First-principles data

When Cl_Se in free-standing monolayer 2H-WSe2 is calculated with r2SCAN+rVV10 (remark: a lower bound, as the guest's own compounds aren't counted; not checked against measurements), the neutral defect formation energy (W-rich, Cl from Cl2 gas) is 0.29 eV and the neutral defect formation energy (Se-rich, Cl from Cl2 gas) is 1.10 eV. We ran rev-vdW-DF2 on substitutional point defect As_N in an unsupported h-BN monolayer (remark: depends on the cell's size; not checked against measurements) and found that its formation energy when neutral (from solid As and N2 gas) is 4.86 eV. When Ti substituting for an inner S atom in freestanding single-layer TiS3 is calculated with rev-vdW-DF2 (remark: depends on the cell's size; the same atoms are lower as another defect; not checked against measurements), the formation energy when neutral (from hcp Ti and α-S) is 1.47 eV, the formation energy at q = 0 under titanium-rich conditions is 0.08 eV and the formation energy at q = 0 under sulfur-rich conditions is 5.63 eV. When an adatom of Ti on free-standing monolayer 2H-MoSe2 is calculated with r2SCAN+rVV10 (remark: not checked against measurements), the neutral-defect formation energy with μ_Ti from hcp Ti is 1.95 eV. When CN on Te's site in free-standing monolayer 2H-MoTe2 is calculated with HSE06 (remark: a lower bound, as the guest's own compounds aren't counted; not checked against measurements), the formation energy in the neutral charge state in the Mo-rich limit, with C referenced to graphite and N to gas-phase N2 is 2.16 eV and the formation energy in the neutral charge state in the Te-rich limit, with C referenced to graphite and N to gas-phase N2 is 2.66 eV. When Sb_Mo in free-standing monolayer 2H-MoS2 is calculated with HSE06 (remark: a lower bound, as the guest's own compounds aren't counted; not checked against measurements), the Mo-rich formation energy for charge state q = 0, with antimony supplied from solid Sb is 6.12 eV and the S-rich formation energy for charge state q = 0, with antimony supplied from solid Sb is 3.20 eV. We ran r2SCAN+rVV10 on Se-substitutional Cl in freestanding ML 1T-SnSe2 (remark: depends on the cell's size; a lower bound, as the guest's own compounds aren't counted; not checked against measurements) and found that its neutral defect formation energy (Sn-rich, Cl from Cl2 gas) is -1.44 eV and its neutral defect formation energy (Se-rich, Cl from Cl2 gas) is -0.88 eV. When a vacancy of Se beside a vacancy of Se in free-standing monolayer PdSe2 (pentagonal) is calculated with HSE06 (remark: a hybrid suits the metal reservoir poorly; not checked against measurements), the neutral-state formation energy with the Se chemical potential set to elemental solid Se is 4.78 eV, the formation energy at q = 0 under selenium-rich conditions is 4.78 eV and the formation energy at q = 0 under palladium-rich conditions is 3.48 eV.